We ran DFT (r2SCAN) on Si diffusion within the Σ5 symmetric tilt grain boundary with (310) boundary plane and [001] tilt axis in fcc Rh (remark: this method missed its lab check) and found that its relative energy of substitutional Si, referenced to the most stable Si state there is 0.00 eV, its relative stability of the Si_Rh–V_Rh pair (energy above the most stable Si state there) is 1.21 eV and its relative energy of the Si interstitial or interstitialcy, referenced to the most stable Si state there is 0.03 eV.